DFT results

* intermetallic TiW4Ru5 [P4/mmm, no. 123]: r²SCAN electronic DOS in a window of about ±0.2 eV centered on the Fermi energy 0.796 states/eV per atom
* intermetallic Pt4Mn3Al [Im-3m, no. 229], keeping the Ni4Mn3Al lattice: r²SCAN electronic DOS in a window of about ±0.2 eV centered on the Fermi energy 0.469 states/eV per atom, electron spin polarization in an energy window around EF -39.18 %, largest on-site spin moment 3.782 μ_B